Ag(111)/InAs(111)A by r2SCAN+rVV10 -> shortest interfacial contact distance 2.84 Å, interfacial dipole shift 0.55 eV
Fd-3m Si(111) on R-3 CrGeTe3(0001) by r2SCAN+rVV10 -> shortest interfacial contact distance 2.65 Å
DyH$_2$(111)/RbYS$_2$(10-14) by r2SCAN+rVV10 -> shortest interfacial contact distance 2.15 Å, interfacial dipole shift 0.75 eV
NdHg(100)/SnO(001) by r2SCAN+rVV10 -> shortest interfacial contact distance 3.41 Å, interfacial dipole shift -0.66 eV
α-W(100)/TbN(100) by r2SCAN+rVV10 -> shortest interfacial contact distance 2.11 Å, interfacial dipole shift 1.59 eV
TiSi$_2$(021) [Cmcm]/GeSe(100) by r2SCAN+rVV10 -> shortest interfacial contact distance 2.35 Å, interfacial dipole shift 0.46 eV
RuO$_2$(110)/YPO$_4$(110) by r2SCAN+rVV10 -> shortest interfacial contact distance 2.18 Å, interfacial dipole shift -0.68 eV
P213 CoSi(100) on Pa-3 RuSe2(100) by r2SCAN+rVV10 -> shortest interfacial contact distance 2.18 Å, interfacial dipole shift 0.06 eV
Pm-3m HoHg(100) on Pbca HfO2(010) by r2SCAN+rVV10 -> shortest interfacial contact distance 2.23 Å, interfacial dipole shift -0.22 eV
WC(10-11)/MgSiAs$_2$(110) by r2SCAN+rVV10 -> shortest interfacial contact distance 2.01 Å, interfacial dipole shift -0.47 eV
VRh$_3$(110)/InGaSb$_2$(100) [zincblende (110)] by r2SCAN+rVV10 -> shortest interfacial contact distance 2.49 Å, interfacial dipole shift -0.18 eV
Fm-3m Au(111) on C2/c Bi2Se3O10(110) by r2SCAN+rVV10 -> shortest interfacial contact distance 2.34 Å, interfacial dipole shift 0.23 eV